Computed values

## W2SnTe4Se2 (space group P3m1)
r²SCAN+rVV10 results
E<sub>form</sub>: -0.08 eV/atom

## BaSrIn<sub>2</sub>Al<sub>2</sub>Te<sub>8</sub> (space group P422, tetragonal)
PET-MAD-S 1.6 (machine-learned potential) results
E<sub>form</sub>: -1.02 eV/atom

## MgTa<sub>2</sub>B<sub>6</sub> (space group P6/mmm, hexagonal)
SCAN results
remark: doubtful: it includes the strain energy of another functional's geometry
E<sub>form</sub>: -0.55 eV/atom

## LuKO<sub>2</sub> (space group R-3m, rhombohedral)
r²SCAN results
E<sub>form</sub>: -2.77 eV/atom

## Nb<sub>8</sub>CuNi<sub>3</sub>Ga<sub>12</sub> (space group R-3m, rhombohedral)
GGA-PBEsol results
E<sub>form</sub>: -0.43 eV/atom

## CeCs2I6 (space group P-3m1, no. 164)
SOGGA11 results
remark: doubtful: it includes the strain energy of another functional's geometry
E<sub>form</sub>: -0.99 eV/atom

## TiWGe (space group P4/nmm, tetragonal)
r²SCAN results
E<sub>form</sub>: -0.31 eV/atom

## YSb<sub>2</sub> (space group P4/nmm, tetragonal)
rMS-RPBEl results
remark: doubtful: it includes the strain energy of another functional's geometry
E<sub>form</sub>: -0.72 eV/atom

## Mn<sub>2</sub>NiAl<sub>3</sub> (space group P4/mmm, tetragonal)
GGA-PBEsol results
E<sub>form</sub>: -0.39 eV/atom

## In2Sc3N5 (space group R3m)
MACE-MPA-0 (machine-learned potential) results
E<sub>form</sub>: -0.96 eV/atom

## SrAu<sub>2</sub>GeS<sub>2</sub>Se<sub>2</sub> (space group P2<sub>1</sub>2<sub>1</sub>2, orthorhombic), P21212 ordering, 46% unlike pairs
HSE results
E<sub>form</sub>: -0.77 eV/atom

## K<sub>2</sub>LiAs (space group Cmcm, orthorhombic)
GGA-PBEsol results
E<sub>form</sub>: -0.45 eV/atom

## InGa5P2Sb4 (space group P3m1)
GGA-PBEsol results
E<sub>form</sub>: -0.10 eV/atom

## MoCo<sub>2</sub>CuAl<sub>4</sub> (space group R-3m, rhombohedral)
DFT-LDA results
E<sub>form</sub>: -0.30 eV/atom

## TlAgMnSnI<sub>6</sub> (space group R3, rhombohedral)
GGA-PBEsol results
E<sub>form</sub>: -0.54 eV/atom

## Ba<sub>2</sub>HfZrSb<sub>4</sub> (space group P2/m, monoclinic)
SCAN+rVV10 results
remark: doubtful: it includes the strain energy of another functional's geometry
E<sub>form</sub>: -0.86 eV/atom

## NaUF6 (space group R-3)
GGA-PBEsol results
E<sub>form</sub>: -3.30 eV/atom

## CaAlBr<sub>6</sub> (space group Fm-3m, cubic)
rSCAN results
remark: doubtful: it includes the strain energy of another functional's geometry
E<sub>form</sub>: -1.39 eV/atom

## NbSn<sub>2</sub>Te<sub>3</sub>SSe<sub>2</sub> (space group Cm, monoclinic)
rVV10 results
E<sub>form</sub>: -0.35 eV/atom

## C6H2B2Cl2Se4 (space group P-1)
r²SCAN+D3(BJ)-ATM results
E<sub>form</sub>: -0.15 eV/atom

## W<sub>2</sub>CoAg (space group Pmm2, orthorhombic)
RPA@r²SCAN results
remark: doubtful: it includes the strain energy of another functional's geometry
E<sub>form</sub>: 0.55 eV/atom

## ZnIrF<sub>6</sub> (space group P-31c, trigonal)
SevenNet-0 (machine-learned potential) results
E<sub>form</sub>: -1.74 eV/atom

## InB<sub>5</sub>P<sub>3</sub>Sb<sub>3</sub> (space group P3m1, trigonal)
DFT-LDA results
remark: doubtful: it includes the strain energy of another functional's geometry
E<sub>form</sub>: 0.09 eV/atom

## Mg4TaAg5 (space group P4/mmm)
WC results
E<sub>form</sub>: -0.11 eV/atom

## HfNi<sub>4</sub>Cd (space group F-43m, cubic)
AM05 results
E<sub>form</sub>: -0.38 eV/atom

## MnPt<sub>2</sub>Al (space group Cmmm, orthorhombic)
r²SCAN results
remark: not the ground state
E<sub>form</sub>: -0.87 eV/atom

## AgAu2CuIn2 (space group P3m1)
r²SCAN results
remark: doubtful: it includes the strain energy of another functional's geometry
E<sub>form</sub>: -0.03 eV/atom

## Y<sub>4</sub>InGaN<sub>2</sub> (space group P-6m2, hexagonal)
r²SCAN results
E<sub>form</sub>: -1.20 eV/atom

## W<sub>4</sub>Ru<sub>3</sub>Ir (space group Fmm2, orthorhombic)
SG4 results
E<sub>form</sub>: -0.02 eV/atom

## C<sub>6</sub>HI<sub>2</sub>N<sub>3</sub>O<sub>6</sub> (space group C2, monoclinic)
HSE06+D3(BJ) results
remark: doubtful: it includes the strain energy of another functional's geometry
E<sub>form</sub>: 0.04 eV/atom

## BaYSb (space group I4/mmm, tetragonal)
HSE results
remark: doubtful: it includes the strain energy of another functional's geometry
E<sub>form</sub>: -0.98 eV/atom

## Mg<sub>3</sub>Cd<sub>2</sub>ZnTe<sub>6</sub> (space group P-4m2, tetragonal)
PET-OMAD-S (machine-learned potential) results
E<sub>form</sub>: -0.60 eV/atom